Computed values

We ran r2SCAN-D4//ωB97X-D3(BJ) on the gas-phase dissociative ionization e⁻ + GaCl(OEt) → GaCl⁺ + OEt + 2 e⁻ (remark: not checked against measurements; a structure keeps a stray imaginary mode) and found that its thermochemical threshold E_th(0 K) is 11.33 eV.
We ran B2GP-PLYP-D3(BJ)//ωB97X-D3(BJ) on the gas-phase dissociative ionization e⁻ + SiCl2(NEtMe) → SiCl2⁺ + NEtMe + 2 e⁻ (remark: not checked against measurements) and found that its thermochemical threshold E_th(0 K) is 11.82 eV.
When gas-phase negative ion formation via e⁻ + CF2Cl → CF2 + Cl⁻ is calculated with CCSD(T)//ωB97X-D3(BJ) (remark: not checked against measurements), the thermochemical threshold E_th(0 K) is -1.55 eV.
When the electron-attachment-induced fragmentation of vapor-phase VCl3(SH) into VCl2(SH)⁻ and neutral Cl is calculated with r2SCAN-D4//ωB97X-D3(BJ) (remark: not checked against measurements), the thermochemical threshold E_th(0 K) is 1.22 eV.
When gas-phase O⁺ formation via e⁻ + NiO → Ni + O⁺ + 2e⁻ is calculated with CCSD(T)//ωB97X-D3(BJ) (remark: not checked against measurements; some of this molecule's thresholds have a large triples correction), the thermochemical threshold E_th(0 K) is 17.58 eV.
When the gas-phase DEA channel Ru(CO)3(OH2) + e⁻ → Ru(CO)3⁻ + H2O is calculated with r2SCAN-D4//ωB97X-D3(BJ) (remark: not checked against measurements), the thermochemical threshold E_th(0 K) is -0.98 eV.
We ran r2SCAN-D4//ωB97X-D3(BJ) on dissociative electron attachment to gas-phase BH2(vinyl) yielding BH2⁻ and neutral C2H3 (remark: not checked against measurements; a ground state's spin is unsure) and found that its thermochemical threshold E_th(0 K) is 4.21 eV.
We ran B2GP-PLYP-D3(BJ)//ωB97X-D3(BJ) on the gas-phase dissociative ionization e⁻ + GeCl3(acac) → GeCl3⁺ + acac + 2 e⁻ (acac: acetylacetonato) (remark: not checked against measurements) and found that its thermochemical threshold E_th(0 K) is 11.61 eV.
We ran B2GP-PLYP-D3(BJ)//ωB97X-D3(BJ) on the gas-phase ion-pair formation e⁻ + Cu(vtms) → Cu⁻ + SiMe3(vinyl)⁺ + e⁻ (vtms: vinyltrimethylsilane) (remark: not checked against measurements) and found that its thermochemical threshold E_th(0 K) is 8.49 eV.
When the gas-phase dissociative electron attachment e⁻ + SnMe(OMe)2 → Sn(OMe)2⁻ + CH3 is calculated with ωB97M-V//ωB97X-D3(BJ) (remark: not checked against measurements), the thermochemical threshold E_th(0 K) is 0.10 eV.
When the gas-phase dissociative ionization e⁻ + SiCpCl3 → SiCpCl2⁺ + Cl + 2 e⁻ is calculated with B2GP-PLYP-D3(BJ)//ωB97X-D3(BJ) (remark: not checked against measurements), the thermochemical threshold E_th(0 K) is 11.14 eV.
When gas-phase negative ion formation via e⁻ + PH2I → PH2 + I⁻ is calculated with PBE0-D3(BJ)//ωB97X-D3(BJ) (remark: not checked against measurements), the thermochemical threshold E_th(0 K) is -0.79 eV.
When the gas-phase dissociative ionization e⁻ + HfCp2Cl2 → HfCp2Cl + Cl⁺ + 2 e⁻ is calculated with PBE0-D3(BJ)//ωB97X-D3(BJ) (remark: not checked against measurements), the thermochemical threshold E_th(0 K) is 17.55 eV.
When the gas-phase dissociative ionization e⁻ + ZrClI → ZrI⁺ + Cl + 2 e⁻ is calculated with B2GP-PLYP-D3(BJ)//ωB97X-D3(BJ) (remark: not checked against measurements), the thermochemical threshold E_th(0 K) is 11.73 eV.
When the gas-phase dissociative ionization e⁻ + YH(NHMe)2 → Y(NHMe)2 + H⁺ + 2 e⁻ is calculated with B2GP-PLYP-D3(BJ)//ωB97X-D3(BJ) (remark: not checked against measurements), the thermochemical threshold E_th(0 K) is 16.51 eV.
When the gas-phase dissociative ionization e⁻ + Ru(allyl)I(CO)3 → Ru(allyl)I(CO)2 + CO⁺ + 2 e⁻ is calculated with ωB97M-V//ωB97X-D3(BJ) (remark: not checked against measurements), the thermochemical threshold E_th(0 K) is 15.56 eV.